First-principles data

orthorhombic HHgOF (Pmn21) by r2SCAN-L (remark: doubtful: it includes the strain energy of another functional's geometry) -> formation energy -1.1 eV/atom